We ran HSE06+D3 on ZrTi$_{3}$Se$_{12}$ (Cm, no. 8) and found that its mixing enthalpy with respect to P21/m ZrSe$_{3}$ and P21/m TiSe$_{3}$ is 8.864 meV per atom.